Task: estimate the ωB97M-V/SMD//B3LYP-D4 result for the transition state for hydrolytic cleavage of the Zr-O bond of the Zr(OH)3-OZr(OH)3 cluster of ZrO2 under acid attack by H3O⁺ in water (2 further explicit waters, etchant at 1 mol/L, hydrolysis; at this point: Zr-O breaks).
Answer: WBI of the Zr–O bond to the leaving group 0.05, intrinsic atomic orbital partial charge on the central zirconium atom 1.88 e and leaving O atom charge (IAO) -0.82 e